According to harmonic transition-state theory on optB88-vdW//rev-vdW-DF2, Si2H6* → SiH3SiH2* + H* on Si-terminated C54-TiSi2(111) with preadsorbed C6H6 at 1.7 nm⁻² (1.82 nm² cell) (remark: the same calculation in rev-vdW-DF2 missed its lab check on clean surfaces' barriers; an adsorbed state may be short-lived; it may split as it lands) has a log10 of the rate constant of the forward reaction in s⁻¹ at 200 °C of 11.6, a log10 of the rate constant of the forward reaction in s⁻¹ at 300 °C of 11.8 and a log10 of the rate constant of the forward reaction in s⁻¹ at 400 °C of 11.9.

According to harmonic transition-state theory on optB88-vdW//rev-vdW-DF2, the reaction Ir(cyclo[C(CH2)CHCHCHCH])(cod)* → Ir(cod)* + cyclo[C(CH2)CHCHCHCH]* on Ir(211) (cod: 1,5-cyclooctadiene) (remark: the same calculation in rev-vdW-DF2 missed its lab check on barriers; an adsorbate's ring lies on the surface, and has nearly left its metal) has a log10 of the rate constant of the forward reaction in s⁻¹ at 200 °C of 9.7, a log10 of the rate constant of the forward reaction in s⁻¹ at 300 °C of 10.3 and a log10 of the rate constant of the forward reaction in s⁻¹ at 400 °C of 10.8.

At the harmonic transition-state theory on RPBE//rev-vdW-DF2 level, removal of O from RhO(chd)* to leave Rh(chd)* on Rh(100), with O adsorbed on the surface (chd: 1,3-cyclohexadiene) shows a log10 of the rate constant of the forward reaction in s⁻¹ at 200 °C of 10.8, a log10 of the rate constant of the forward reaction in s⁻¹ at 300 °C of 11.2, a log10 of the rate constant of the forward reaction in s⁻¹ at 400 °C of 11.4 and a common logarithm of the rate constant of the back reaction in s⁻¹ per site, at 300 °C and unit coverages of 9.6.

According to harmonic transition-state theory on r2SCAN+rVV10//rev-vdW-DF2, Cl loss from adsorbed RhCl3 to give RhCl2* and Cl* on the Al/Rh termination of RhAl(110) in the presence of preadsorbed Rh (15.8 atoms nm⁻²) (1.01 nm² cell) (remark: the same calculation in rev-vdW-DF2 missed its lab check on clean surfaces' barriers; the surface itself rearranges; it may split as it lands; may be too fast, as any rise to the separated fragments isn't counted) has a log10 of the rate constant of the forward reaction in s⁻¹ at 200 °C of 10.2, a log10 of the rate constant of the forward reaction in s⁻¹ at 300 °C of 10.7 and a log10 of the rate constant of the forward reaction in s⁻¹ at 400 °C of 11.0.

According to harmonic transition-state theory on optB88-vdW//rev-vdW-DF2, the reaction RuCl4* → RuCl3* + Cl* on Ru(0001) precovered with 15.7 Zn per nm² (1.02 nm² cell) (remark: the same calculation in rev-vdW-DF2 missed its lab check on clean surfaces' barriers; may be too fast, as any rise to the separated fragments isn't counted) has a log10 of the rate constant of the forward reaction in s⁻¹ at 200 °C of 7.3, a log10 of the rate constant of the forward reaction in s⁻¹ at 300 °C of 8.4, a log10 of the rate constant of the forward reaction in s⁻¹ at 400 °C of 9.2 and a log10 of the reactive sticking probability at 300 °C of 0.0.

At the harmonic transition-state theory on rev-vdW-DF2 level, the reaction Co(cyclo[CCHCHCHCH])* → Co* + cyclo[CCHCHCHCH]* on Co/Si-terminated CoSi2(110) (remark: this method missed its lab check on barriers; the saddle has no imaginary mode on a rigid slab) shows a log10 of the rate constant of the forward reaction in s⁻¹ at 200 °C of 6.7, a log10 of the rate constant of the forward reaction in s⁻¹ at 300 °C of 7.8, a log10 of the rate constant of the forward reaction in s⁻¹ at 400 °C of 8.5 and a common logarithm of the rate constant of the back reaction in s⁻¹ per site, at 300 °C and unit coverages of 5.4.

According to harmonic transition-state theory on RPBE//rev-vdW-DF2, the reaction SiH3Cl* → SiH2Cl* + H* on Si-terminated Mo3Si(110) precovered with 3.0 CO per nm² (1.35 nm² cell) has a log10 of the rate constant of the forward reaction in s⁻¹ at 200 °C of 10.5, a log10 of the rate constant of the forward reaction in s⁻¹ at 300 °C of 11.0, a log10 of the rate constant of the forward reaction in s⁻¹ at 400 °C of 11.4 and a log10 of the reactive sticking coefficient at 300 °C, neglecting site blocking by the layer of -0.1.

At the harmonic transition-state theory on rev-vdW-DF2 level, the reaction Cu(acac)2* → Cu(acac)* + acac* on Al-terminated θ-CuAl2(001) precovered with 1.6 acac per nm² (1.83 nm² cell, acac: acetylacetonate) (remark: this method missed its lab check on clean surfaces' barriers; the surface itself rearranges; the layer rearranges into a higher form than its reference, and a lower one may exist; an adsorbed state may be short-lived; it may split as it lands; the saddle has no imaginary mode on a rigid slab; the saddle is mainly another motion than the bond's breaking; may be too fast, as any rise to the separated fragments isn't counted) shows a log10 of the rate constant of the forward reaction in s⁻¹ at 200 °C of 10.7, a log10 of the rate constant of the forward reaction in s⁻¹ at 300 °C of 11.1 and a log10 of the rate constant of the forward reaction in s⁻¹ at 400 °C of 11.4.

At the harmonic transition-state theory on optB88-vdW//rev-vdW-DF2 level, AlH(N(CH3)2)* → Al(N(CH3)2)* + H* on the Al/Ru-terminated RuAl(110) surface (remark: the same calculation in rev-vdW-DF2 missed its lab check on barriers) shows a log10 of the rate constant of the forward reaction in s⁻¹ at 200 °C of 11.7, a log10 of the rate constant of the forward reaction in s⁻¹ at 300 °C of 12.0 and a log10 of the rate constant of the forward reaction in s⁻¹ at 400 °C of 12.2.

At the harmonic transition-state theory on rev-vdW-DF2 level, NH3* → NH2* + H* on Al/Cu-terminated η2-CuAl(001) (axes b < c < a) (remark: this method missed its lab check on barriers) shows a log10 of the rate constant of the forward reaction in s⁻¹ at 200 °C of 4.5, a log10 of the rate constant of the forward reaction in s⁻¹ at 300 °C of 5.9, a log10 of the rate constant of the forward reaction in s⁻¹ at 400 °C of 6.9, a common logarithm of the rate constant of the back reaction in s⁻¹ per site, at 300 °C and unit coverages of 2.4 and a log10 of the reactive sticking probability at 300 °C of -0.6.

At the harmonic transition-state theory on r2SCAN+rVV10//rev-vdW-DF2 level, the reaction TiBr4* → TiBr3* + Br* on Al-terminated γ-TiAl(110) precovered with 8.8 CH3 per nm² (1.37 nm² cell) (remark: the same calculation in rev-vdW-DF2 missed its lab check on clean surfaces' barriers; the surface itself rearranges; the energy of spin polarization is rev-vdW-DF2's; the layer rearranges into a lower form than its reference; counts from the reactant's rearranged layer; the top may be too high, as its layer is in a higher form than the reactant's; the search may have missed a lower arrangement of the layer; may include a further rebuilding of the surface; the layer is metastable; only an estimate, as no saddle converged; the slab's lower magnetic state isn't used; may be too fast, as any rise to the separated fragments isn't counted) shows a log10 of the rate constant of the forward reaction in s⁻¹ at 200 °C of 2.9, a log10 of the rate constant of the forward reaction in s⁻¹ at 300 °C of 4.5 and a log10 of the rate constant of the forward reaction in s⁻¹ at 400 °C of 5.6.

According to harmonic transition-state theory on RPBE//rev-vdW-DF2, the reaction CH3* → CH2* + H* on Si-terminated TaSi2(10-12) precovered with 7.9 CH3 per nm² (1.53 nm² cell) (remark: the surface itself rearranges; the layer rearranges into a higher form than its reference, and a lower one may exist; the layer has a lower arrangement that the search missed) has a log10 of the rate constant of the forward reaction in s⁻¹ at 200 °C of 6.9, a log10 of the rate constant of the forward reaction in s⁻¹ at 300 °C of 7.8 and a log10 of the rate constant of the forward reaction in s⁻¹ at 400 °C of 8.5.